{"formula": "HfZrAu2", "sg": "P4mm", "xc": "r2SCAN meta-GGA", "elastic constant C33 [GPa]": 212.8, "elastic constant C44 [GPa]": 81.34, "Poisson's ratio (Hill average)": 0.303, "longitudinal speed of sound in a polycrystal [km/s]": 4.060, "transverse speed of sound in a polycrystal [km/s]": 2.158, "elastic Debye temperature [K]": 266.2}
{"formula": "YCo2Ga2 intermetallic", "sg": "I4/mmm", "xc": "r2SCAN meta-GGA", "elastic constant C33 [GPa]": 181.8, "elastic constant C44 [GPa]": 53.34, "Poisson's ratio (Hill average)": 0.301, "longitudinal speed of sound in a polycrystal [km/s]": 5.226, "transverse speed of sound in a polycrystal [km/s]": 2.786, "elastic Debye temperature [K]": 368.7}
{"formula": "HfTiN2", "sg": "P63/mmc", "xc": "DFT (PBEsol)", "elastic constant C33 [GPa]": 551.2, "elastic constant C44 [GPa]": 178.2, "Poisson's ratio (Hill average)": 0.221, "longitudinal speed of sound in a polycrystal [km/s]": 7.197, "transverse speed of sound in a polycrystal [km/s]": 4.306, "elastic Debye temperature [K]": 648.7}
{"formula": "Li2PbGeCl6", "sg": "R3", "xc": "r2SCAN meta-GGA", "elastic constant C33 [GPa]": 22.34, "elastic constant C44 [GPa]": 6.83, "Poisson's ratio (Hill average)": 0.295, "longitudinal speed of sound in a polycrystal [km/s]": 2.679, "transverse speed of sound in a polycrystal [km/s]": 1.444, "elastic Debye temperature [K]": 165.0}